DFT results

RPBE run on AgNiIn (I4mm) finished: calculated band gap = 0.00 eV
DFT (LDA) run on zincblende GaSb finished: longitudinal speed of sound in a polycrystal = 4.132 km/s, transverse speed of sound in a polycrystal = 2.377 km/s, elastic Debye temperature = 259.6 K [experiment: longitudinal speed of sound 4.3 km/s, transverse speed of sound 2.52 km/s, Debye temperature 266 K (zincblende, 300 K)]